Calculated properties

| formula | space group | case | theory | strain normal to the (001) plane [%] |
|---|---|---|---|---|
| PdPtAgGa | I4/mmm, no. 139 | +1% biaxial strain in the (001) plane | r2SCAN meta-GGA | -1.374 |
| chalcopyrite ZnSnAs2 | - | +1% biaxial strain in the (001) plane | HSE06 hybrid DFT | -0.934 |
| YFe2GeSi | I4mm, no. 107 | +0.75% biaxial strain in the (001) plane | GGA-PBEsol | -0.830 |
| MgPt2In | I4/mmm, no. 139 | -1.5% biaxial strain in the (001) plane | r2SCAN meta-GGA | 1.538 |
| Sc6CuAuIn4 | I4/mmm, no. 139 | +3% biaxial strain in the (001) plane | r2SCAN meta-GGA | -4.349 |
| Pd2PtSn | P4/mmm, no. 123 | -4.5% biaxial strain in the (001) plane | r2SCAN meta-GGA | 5.281 |
| Mg2CdZn2S5 | I-4m2, no. 119 | +3% biaxial strain in the (001) plane | r2SCAN meta-GGA | -4.066 |
| BiInO3 | Pna2_1, no. 33 | +2.4% biaxial strain in the (001) plane | r2SCAN meta-GGA | -2.909 |